According to HISS, interstitial H in amorphous In-Sn oxide (In:Sn = 9:1) (remark: a learned potential made the glass; the activation energy is too high, to judge by measurements on In-Ga-Zn oxides) has a std. dev. over samples of the long-range hopping barrier from the deepest site, charge +1 of 0.25 eV.